First-principles data

Compound, Symmetry, Method, Lowest optical phonon frequency at Γ (imaginary shown as negative) [cm^-1]
SrScSb, I4/mmm, SevenNet-l3i5 (machine-learned potential), 62.27
ZrP12, Fm-3m, SevenNet-0 (machine-learned potential), -194.9
MgC2, I4/mmm, WC, 222.7
In2MoO6, I-42m, PET-OMAD-S (machine-learned potential), 75.03
LaLuAsBi, R3m, MACE-MPA-0 (machine-learned potential), 91.33
ordered Zr3Hg0.5Zn0.5, Pm-3, PET-OMat-S (machine-learned potential), 94.67
MgPd2Ag, F-43m, DFT (PBEsol), 120.3
SrAt2, P-3m1, rev-vdW-DF2, 51.02
PdCoPt4, Pmmm, SevenNet-l3i5 (machine-learned potential), 55.49
In7AlN8, Amm2, PET-MAD-S 1.6 (machine-learned potential), 81.84
MnFeCoNi5, P4/mmm, PET-OMat-S (machine-learned potential), 153.8
La2Pd4Si4ON, P4/mmm, MACE-MPA-0 (machine-learned potential), 60.40
Mg3Cd2ZnTe6, P3m1, DFT (PBEsol), 18.30
Nb3Cu, Pm-3n, DFT (PBEsol), 97.86
Co2Al3, I4/mmm, DFT (PBEsol), 179.6
FeRh2Ga, P4/mmm, PET-OMat-S (machine-learned potential), 126.2